First-principles data

r²SCAN ΔSCF on HSE06 geometries run on Al0.25Ga0.75N capped with Si3N4 on its polar surfaces, N atom (bonded to 2 Al at 1.88 to 1.97 Å, 1 Si at 1.93 Å and 1 Ga at 2.12 Å; 3.3 Å from the defect's centre; 0.4 Å into the Al0.25Ga0.75N from the interface at the N face (000-1) of Al0.25Ga0.75N) at an N vacancy (charge +1; 3.3 Å into the Al0.25Ga0.75N from the interface at the N face (000-1) of Al0.25Ga0.75N) in a stack (remark: atoms' shifts narrowly missed their lab check; one small model of the interface) finished: N 1s core-level shift relative to the mean binding energy inside defect-free Al0.25Ga0.75N = 1.00 eV
HSE06 ΔSCF on r²SCAN+rVV10 geometries run on bare AlN(10-10), Si atom (in Cl2HSi; bonded to H and 2 Cl, and to N of the surface) of reacted SiHCl3 (split into Cl2HSi (on Al and N) and Cl (on Al)), coverage 1.08 per nm² (remark: not checked against measurements; other products may be lower) finished: Si 2p3/2 CLS (ref. Si bonded to H and 3 Cl in SiHCl3 gas) = -1.98 eV
G0W0@ωB97X-D3(BJ)//ωB97X-D3(BJ) run on gaseous Sn(NH2)2, name: diamidotin (remark: not checked against measurements) finished: binding energy of occupied level 8, counted from the highest, with levels of like energy grouped = 25.7 eV
rev-vdW-DF2 run on reaction HI* → H* + I* on Al/Ir-terminated IrAl(110) precovered with 4.9 I per nm², 1.02 nm² surface supercell (remark: this method missed its lab check on clean surfaces' barriers; the clean surface's value is doubtful) finished: ΔEa,app (covered − clean), with gas-phase reference states = 0.20 eV
rev-vdW-DF2 run on hydroxylated monoclinic HfO2(-111), with 2.3 terminal OH and 2.3 bridging OH per nm², band of the symmetric Si-Cl stretch of Cl bonded to Si (mixed with the Hf-O stretch of O bonded to Hf and Si; Si-Si stretch of Si bonded to three Cl and Si; the higher in wavenumber of 2 such; one mode per cell) at the reacting site after the step O-H* + Si2Cl6 → O-Si(SiCl3)Cl2* + HCl (SiCl3 = trichlorosilyl), 1.3 nm² cell (remark: the product may have lower forms) finished: ⟨d⟩ of the stretching bonds = 2.070 Å
r2SCAN run on F-43m GaP with [Mg_Ga] = 1.5×10²¹ cm⁻³ (6.25% of Ga sites), periodic charge-neutral doping, pristine r2SCAN lattice constants (remark: the same calculation in HSE06 missed its lab check) finished: spin-orbit correction to the optical mass of the rigid-band host at equal hole concentration = 3 %
DD-RSH-CAM run on zinc-blende CdTe, In-for-Cd substitution finished: d_min(In–Te), q = +1 = 2.80 Å, displacement of In from the lattice site in charge state +1 = 0.00 Å
transition-state theory on r²SCAN+rVV10 run on hydroxylated α-Al2O3(0001), with 15.3 bridging OH per nm², reaction O-ZrCl3* + H2O → O-ZrCl2(OH)* + HCl (co-reactant's ligand exchange; following O-H* + ZrCl4 → O-ZrCl3* + HCl; the grafted Zr is bonded to one O and two OH of the surface), 1.37 nm² cell (remark: this method missed its lab check on barriers; the products lie above the transition state) finished: log10 reaction rate (s⁻¹ per free site, from the gas, 1 Torr, 100 °C) = 4.0, log10 reaction rate (s⁻¹ per free site, from the gas, 1 Torr, 200 °C) = 3.8, log10 reaction rate (s⁻¹ per free site, from the gas, 1 Torr, 300 °C) = 3.8, log10 reaction rate (s⁻¹ per free site, from the gas, 1 Torr, 400 °C) = 3.8, log_10 k(100 °C) for barrier crossing by the adsorbed reactant (k in s⁻¹) = 4.4, log_10 k(200 °C) for barrier crossing by the adsorbed reactant (k in s⁻¹) = 6.3
r²SCAN+rVV10 run on diamond(100)-2×1 with two H per surface dimer, one on each atom, etch step (*C)2(*CH)CH + Br(g) → (*C)2(*CH)C• + HBr(g) (Br• taking H), surface unit cell of 1.01 nm² (remark: the gas has taken charge in one state, which semilocal DFT tends to put too low; without the halogen atom's spin-orbit coupling) finished: zero-point correction to the adsorption energy before reaction = -0.02 eV
r²SCAN with HSE06 band edges run on zinc-blende AlP (F-43m, No. 216), Pd-for-Al substitution (remark: a charge may not be stable) finished: minimum stable charge state = -2 e
LDA run on (Ba, Zr) co-substituted perovskite SrTiO3 (6 Ba on Sr sites and 6 Zr on Ti sites per 8 formula units), one special quasirandom structure, relaxed to σ = 0, space group Cm, pseudocubic a ≤ b ≤ c, single-domain, T = 0 K, constant strain (remark: the same calculation in r2SCAN+rVV10 missed its lab check; the cell is polar, so this may be a frozen ferroelectric's response; omits the quantum motion that keeps real SrTiO3 non-polar) finished: mean static relative permittivity = 59.2, total (electronic + ionic) dielectric constant along a = 67.5, total (electronic + ionic) dielectric constant along b = 67.5, static dielectric constant along c = 42.6
rev-vdW-DF2 run on atomic F adsorbed on Si-terminated IrSi(011) (axes b < a < c) precovered with 10.2 F per nm², 1.57 nm² cell (remark: the surface itself rearranges; the layer rearranges into a lower form than its reference; an adsorbed state may be short-lived; the layer has a lower arrangement that the search missed; the search may have missed a lower arrangement of the layer; may include a further rebuilding of the surface) finished: sum of net atomic Bader charges over the adsorbate = -0.82 e, work-function difference between the surface with and without the adsorbate = 0.14 eV, top harmonic vibrational frequency of the adsorbed species = 666 cm⁻¹